First-principles data

We ran r2SCAN on Y_{Si} in β-silicon nitride and found that its distance from the Y atom to its nearest neighbour, N (charge -3) is 2.12 Å and its displacement of the Y atom from the lattice site (charge -3) is 0.27 Å.